Computed values

pristine tungsten (100) surface, one impact of a neutral 8 eV He atom, incident along the normal, on a line that passes 1.36 Å from W at the top and 1.23 Å from W 1.5 Å below the top, slab at 0 K, at the moment of the greatest force on the projectile by r2SCAN molecular dynamics (remark: one trajectory, not a mean) => F_net on the projectile 11.9 eV/Å, distance from the impinging particle to its closest tungsten neighbor 1.43 Å, height of the topmost host atom minus that of the projectile 0.14 Å, E_kin,proj 1.07 eV
amorphous In-Ga-Zn oxide (In:Ga:Zn = 1:3:2), O atom (bonded to 2 Ga and 1 Zn; to 2 Ga and 2 Zn without the defect; 3.94 Å from the defect) at an O vacancy (charge +2; the missing O was bonded to 1 In, 1 Ga and 1 Zn; nearest metals In at 2.2 Å, Ga at 2.5 Å, Zn at 2.7 Å, Zn at 3.0 Å and Ga at 3.8 Å) by r²SCAN (remark: such values missed their lab check; a learned potential made the glass; includes a lasting rearrangement of the glass; the sign means little, as η is near 1) => C_Q(¹⁷O) -4.58 MHz, electric field gradient asymmetry parameter 0.97
polar o-phase (Pca21) Hf0.5Zr0.5O2 (001) film with 6 layers of metal ions and vacuum on both sides, H2O coverage of 2 per 26 Å² on each side, polar axis along [001], Hf and Zr on alternating planes, faces identified by the as-cut polarization by r2SCAN on r2SCAN+rVV10 geometries (remark: not checked against measurements; the film left that phase as it relaxed, and what it became depends on the search) => surface excess energy per unit area relative to the parent crystal and gaseous H2O at 0 K, averaged over both sides -0.160 J/m², total energy referenced to the bulk monoclinic (P21/c) crystal and isolated H2O molecules at T = 0 K 11.3 meV per cation
1T-PtSe2-monolayer-supported Cu5 cluster, unreacted adsorbed state by r2SCAN+rVV10 (remark: this method missed its lab check; the flat form isn't level) => energy of the heaped or upright form less the flat-lying form 0.09 eV
initially clean monoclinic ZrO2(-111) with 0.8 O per nm² each replaced by 2 F, simulation cell with a 1.33 nm² cross-section parallel to the surface by rev-vdW-DF2//r2SCAN+rVV10 => vacuum level offset between the modified and unmodified surfaces (modified minus unmodified), referenced to the bulk-like region of the slab 0.07 eV
the gas-phase reaction AlEt2Cl → AlHEtCl + C2H4 by PBE0-D3(BJ) (remark: not checked against measurements) => reaction enthalpy change, ΔH_rxn (298 K) 139.0 kJ/mol, reaction entropy at a temperature of 298 K and a pressure of 1 bar 150 J/(mol K)
Ga2O3 in the amorphous state, O atom (bonded to 3 Ga; 3.24 Å from the defect) at an O vacancy (charge 0; the missing O was bonded to 3 Ga; nearest metals Ga at 1.4 Å, Ga at 1.5 Å, Ga at 2.3 Å, Ga at 3.2 Å and Ga at 3.6 Å) by HSE06 on r2SCAN geometries (remark: such values missed their lab check; a learned potential made the glass) => C_Q(¹⁷O) 5.68 MHz
BN (F-43m), interstitial O, neutral, 1e20 defects/cm³ by HSE06 (partly with r2SCAN force constants) + T-matrix and Boltzmann transport (remark: the same calculation in r2SCAN missed its lab check; from a small supercell, whose images affect the defect strongly) => lattice thermal conductivity reduction at 300 K 49 %, excess thermal resistivity at 300 K 1.1 m K/kW
Mo(321) with adsorbed cyclo-C(CH2CH3)CH2CH2CH2CH2CH by detailed balance with unit sticking on r2SCAN+rVV10//rev-vdW-DF2 (remark: the same calculation in rev-vdW-DF2 missed its lab check on binding energies) => log10 k_des (s⁻¹) at 200 °C -5.9, log10 k_des (s⁻¹) at 300 °C -1.7, log10 k_des (s⁻¹) at 400 °C 1.3
C2H5 on Si-terminated Mo3Si(110) by rev-vdW-DF2 => q_Bader(ads) -0.61 e, ΔWF on adsorption, 1.35 nm² per adsorbate -0.15 eV, highest unscaled harmonic adsorbate frequency ω_max 2986 cm⁻¹
reaction Zn(OH)2(g) + e⁻ → Zn(OH)(g) + OH⁻(g) by B2GP-PLYP-D3(BJ)//ωB97X-D3(BJ) (remark: not checked against measurements) => thermochemical threshold at 0 K 2.45 eV
gaseous WH2Cl⁻, quintet, anion of: chlorodihydridotungsten by ωB97M-V//ωB97X-D3(BJ) => spin-state splitting E_triplet − E_quintet (no ZPE) 0.49 eV
Ir(111)/Pca2_1-Hf0.5Zr0.5O2(111)/Ir(111) junction in short circuit, 6-cation-layer film, cation-ordered, fcc Ir electrodes strained to the film's lattice, monodomain, sharp interfaces, polarization referenced to the cubic fluorite phase by RPBE on r2SCAN+rVV10 geometries (remark: the same calculation in HSE06 missed its lab check) => conduction-band offset from the electrode Fermi level (P away from the interface) 1.90 eV, electron Schottky barrier height with polarization pointing toward the interface 2.04 eV, hole Schottky barrier height with polarization pointing away from the interface 2.21 eV, hole SBH at the interface on the head side of the polarization vector 2.08 eV
an O vacancy in amorphous In-Ga-Zn oxide (In:Ga:Zn = 3:1:2), 168-atom sample no. 4 by HISS + transition-state theory with r2SCAN prefactors (remark: a learned potential made the glass; not checked against measurements; corrected for the glass's own relaxation) => activation energy of diffusion for the defect in the +2 charge state, 100–400 °C 2.02 eV, log10 of the diffusion prefactor in cm²/s (charge +2, 100 to 400 °C) -0.3
O-deficient site (V_O) with added N close to the a-HfO2/a-InGa3Zn2O8 interface, z = 6.3 Å into amorphous InGa3Zn2O8, with z = 0 at interface 1 by HSE06 (remark: one site in one model; a nearby site is lower; a lower state of another sort isn't counted; a lower structure may be missing; not checked against measurements) => passivation reaction energy referenced to N2 molecules, with the Fermi level at mid-gap of amorphous InGa3Zn2O8 (negative = exothermic) 1.86 eV, passivation reaction energy with NH3 as source and 3/2 H2 as by-product, EF at mid-gap of amorphous InGa3Zn2O8 (negative if exothermic) 2.97 eV
the reaction CH3CH(CH)CH3* → CH3CH(C)CH3* + H* on Al/Ni-terminated NiAl(110) by RPBE//rev-vdW-DF2 => energy barrier for the surface reaction from the adsorbed initial state 0.40 eV
gas-phase silylation reaction AlF3 + SiH2Cl2 → Al(SiHCl2)F2 + HF by PW6B95-D3(BJ)//ωB97X-D3(BJ) (remark: not checked against measurements; the saddle lies below the separated products) => enthalpic barrier at 298 K from infinitely separated reactants along the singlet reaction path 159.0 kJ/mol
a-Ta2O5 with a surface OH coverage of 4.7 per nm², bis(ethylcyclopentadienyl)ruthenium adsorbed on a full inhibitor layer of trimethoxy(propyl)silane (bound by Si(nPr)(OMe)3 + H* → SiC5H13O2* + CH4O; 1.6 per nm²), cell footprint 1.27 nm² by HSE06-D3(BJ)//r2SCAN+rVV10 (remark: not checked against measurements; one patch of a glass that a learned potential made; the slab has a lower form) => molecular adsorption energy (negative if bound) -1.04 eV
Ru(0001) with a quarter monolayer of atomic oxygen adsorbed at hcp hollows in a (2×2) arrangement, Cl atom (bonded to Si, and to Ru of the surface) of intact adsorbed Si(nPr)Cl3, areal coverage of 0.99 per square nanometer by r2SCAN on r2SCAN+rVV10 geometries (remark: at best metastable, as a reacted form is lower) => Bader effective charge of chlorine in the ground state -0.71 e, final-state Bader charge of Cl, including the core-hole charge -0.10 e, Bader electrons gained by the adsorbate upon core-hole creation (overestimates the charge transfer) 0.40
amorphous Ga-Zn oxide (Ga:Zn = 2:1), Ga atom (bonded to 5 O at 1.85 to 2.08 Å), defect-free, quenched sample 1 by HSE06 on r2SCAN geometries (remark: such values missed their lab check; a learned potential made the glass) => NQCC C_Q for Ga-71 15.7 MHz
first intermediate in the aqueous cleavage of the Si-Si bond of Si(SiH3)2(OH)-SiH3 (a cluster model of silicon) by OH⁻ with N(CH3)4⁺, 3 further explicit waters, etchant at 1 mol/L, its parts already together, associative path; at this point: adduct by ωB97M-V/SMD//B3LYP-D4 => Si-Si Wiberg bond order (bond to the leaving group) 0.73, intrinsic atomic orbital (IAO) charge on the Si center 0.78 e, IAO charge on the leaving Si 0.14 e
GaF3(01-12) at its sixfold site, reaction Ga* + 3 F* + 3 Al(CH3)3(g) → Ga vacancy + Ga(CH3)3(g) + 3 AlF(CH3)2(g) at a top Ga atom (originally bonded to 6 F), 2.01 nm² cell by r2SCAN+rVV10 (remark: this method missed its lab check on which materials etch) => overall energy of reaction per atom etched 1.19 eV
an isolated pair of neutral Cl and Ba atoms, lowest electronic state found, head-on collision, by centre-of-mass energy by scalar-relativistic Hartree-Fock (remark: not checked against measurements) => closest-approach distance at 1000 eV 0.594 Å, closest-approach distance at 3000 eV 0.4022 Å
amorphous InGaZnO4, O atom (bonded to 2 In and 1 Zn; 2.94 Å from the defect) at an O vacancy (charge 0; the missing O was bonded to 1 In, 1 Ga and 2 Zn; nearest metals In at 1.7 Å, Ga at 1.7 Å, Zn at 2.4 Å, Zn at 2.8 Å and In at 3.6 Å) by r²SCAN (remark: such values missed their lab check; a learned potential made the glass) => C_Q(¹⁷O) 3.93 MHz, electric field gradient asymmetry parameter 0.29